Computed values

r2SCANh predicts that CsNa2BiBr6 (R3) (-1.2% biaxial strain parallel to (0001)) has a calculated band-gap energy of 4.55 eV.
DFT-PBEsol gives TlSbCl6 (C2/m) a bulk elastic modulus of 7 GPa.